[r²SCAN] CaY₄Zn₅ (P4/mmm): formation energy = -0.36 eV per atom
[r²SCAN] Cu3TaO4 (C2/c): formation energy = -1.60 eV per atom
[r2SCAN+rVV10] ZnRh2SiS6 (C2/m): formation energy = -0.74 eV per atom
[r2SCAN+rVV10] HfRu₂Te₆ (Pbca): formation energy = -0.40 eV per atom
[r²SCAN] AlTiTaN4 (P2/m): formation energy = -1.13 eV per atom
[r2SCANh] Ti₃V₁₀O₁₆ (R3̄m): formation energy = -2.83 eV per atom
[r²SCAN] Tc₄Os₃Al (Pm): formation energy = -0.16 eV per atom
[r²SCAN] FeZnGaGe (P2₁/c): formation energy = 0.02 eV per atom
[r²SCAN] Y₂CoVN₄ (C2): formation energy = -1.14 eV per atom
[r²SCAN] triclinic rubidium niobate: formation energy = -2.73 eV per atom
[r²SCAN] SrNb₂O₆ (strontium metaniobate) (Amm2): formation energy = -3.08 eV per atom
[r2SCAN+U+rVV10] FeScW2O6F6 (R3): formation energy = -2.78 eV per atom
[r²SCAN] MnIr₂B (P6̄m2): formation energy = -0.32 eV per atom
[r²SCAN] InMoN₂ (P3̄m1): formation energy = -0.31 eV per atom
[HSE06] W₁₀O₃N₁₅ (Cm): formation energy = -0.59 eV per atom
[r²SCAN] Cr₂NiIn (R3̄m): formation energy = -0.05 eV per atom
[HSEsol] CsNa₃TiS₄ (P4̄3m): formation energy = -1.40 eV per atom
[r²SCAN] ZrFeCo₄Al₂ (P4/mmm): formation energy = -0.40 eV per atom
[r²SCAN] Fe9ZnAl17 (I4mm): formation energy = -0.22 eV per atom
[r2SCAN+U] CaCuMn₂Tc₄O₁₂ (Immm): formation energy = -1.90 eV per atom
[r2SCAN+rVV10] Zn₂SnSiN₄ (P2₁/c): formation energy = -0.53 eV per atom
[r2SCAN+rVV10] SiSe (silicon monoselenide) (C2): formation energy = -0.33 eV per atom
[r²SCAN] Mn₄GaAlC₂ (P6̄m2): formation energy = -0.19 eV per atom
[r²SCAN] KLaSi (P2₁/m): formation energy = -0.46 eV per atom